First-principles data

At the r²SCAN level, lutetium incorporated on the titanium sublattice (11-fold site) in SnTi$_{2}$ (space group P6$_{3}$/mmc) (25% Lu) shows a cell parameter a of 4.869 angstrom, a lattice constant c of 5.826 angstrom, a mean distance between the dopant and its 11 nearest neighbours of 3.055 angstrom and a volume change per atom of 9.865 %.

At the PBEsol+DMFT level, a (110) film of TiMnIrZn (about 8 Å thick) shows a max. long-lived d moment (PM state) of 3.452 μ_B and a maximum short-time (τ = 0) d-shell moment of 3.602 μ_B.

According to HISS, an AgAu$_{2}$RhSc$_{4}$(10$\bar{1}$0) slab (space group R$\bar{3}$m) (6.8 Å film) has a near-Fermi-level density of states (DOS, window half-width ≈ 0.2 eV) of 0.563 states/eV per atom.

At the GGA-PBEsol level, Ca$_{3}$PBr$_{3}$ (space group Pm$\bar{3}$m) shows an elastic stiffness c44 of 18.67 GPa and a Poisson's ratio (Voigt–Reuss–Hill average) of 0.234.

According to PET-OMAD-S+D3(BJ) (machine-learned potential), Sr2TeH2 (space group I4/mmm) (remark: without LO-TO splitting) has a highest Γ-point phonon frequency of 935 cm-1.

According to LDA, a PbHgO$_{3}$(11$\bar{2}$0) slab (space group R$\bar{3}$) (5.8 Å film) has a CBM depth below vacuum of 6.41 eV.

At the r²SCAN level, chlorine incorporated on the selenium sublattice in Al$_{2}$TeSe$_{4}$ (space group I4/m) (1 in 16) shows a calculated widest DOS gap near the Fermi level E$_{F}$ of 0.864 eV and a calculated HOMO-LUMO energy gap ΔE$_{HL}$ of 0.864 eV.

At the GGA-PBEsol level, AuTaS3 (space group Cmcm) shows a volume of 17.9 A^3/atom.

At the HSE level, a neutral vacancy on the phosphorus sublattice in AuRbCsP (space group P2$_{1}$/m) (32-atom cell) (remark: doubtful: the moment doesn't fit the electron count, so bands are partly filled on this k-mesh) shows a calculated widest DOS gap near the Fermi level E$_{F}$ of 1.017 eV, a calculated HOMO-LUMO energy gap ΔE$_{HL}$ of 0.000 eV, a net spin magnetization integrated over the cell of 0.750 μ_B and a largest single-site spin moment (m$_{max}$) of 0.033 μ_B.

According to r2SCAN+SOC, a PdNbTa(100) slab (space group P4/nmm) (8.2 Å film) has a near-Fermi-level density of states (DOS, window half-width ≈ 0.2 eV) of 0.887 states/eV per atom.

According to r²SCAN, phosphorus incorporated on the arsenic sublattice (site 2 of 2) in Mo$_{3}$Cs$_{2}$As$_{3}$ (space group P$\bar{6}$m2) (1 in 12) has a cell parameter a of 10.83 angstrom, a lattice constant c of 4.454 angstrom, a mean distance between the dopant and its 4 nearest neighbours of 2.498 angstrom and a volume change per atom of -0.331 %.

According to LDA, sulfur incorporated on the phosphorus sublattice (site 5 of 5) in Al$_{3}$Ga$_{5}$P$_{5}$As$_{3}$ (space group Pm) (1 in 10) (remark: doubtful: it includes the strain energy of another functional's geometry) has a ΔE$_{sub}$ of 0.02 eV.

At the HSE level, the (010) surface of Ag3Al5 (space group Cm) (5.8 Å film) shows a work function of 4.22 eV.

According to MACE-MPA-0 (machine-learned potential), C substituting for N (site 3 of 7) in YSc5InN7 (space group Cm) (1 in 28) has a ΔE$_{sub}$ of 3.17 eV.

According to SevenNet-0 (machine-learned potential), a neutral vacancy on the magnesium sublattice in Ag$_{3}$MgBa$_{3}$ (space group P$\bar{1}$) (28-atom cell, from the pure elements) has an E$_{f}$ of 0.52 eV.

According to r2SCAN+D3(BJ), selenium incorporated on the chlorine sublattice (site 2 of 3) in MoSCl$_{3}$ (space group P$\bar{1}$) (1 in 24) has a ΔE$_{sub}$ of 1.31 eV.